DFT results

r²SCAN+rVV10 with HSE06 band edges run on Pm-3n Nb3Au(111) on P21/c Ba2Bi2O5(100) (remark: this method failed a lab check: a barrier's change between two metals on one substrate) finished: Schottky barrier to the conduction band = 0.728 eV, Schottky barrier to the valence band = 2.00 eV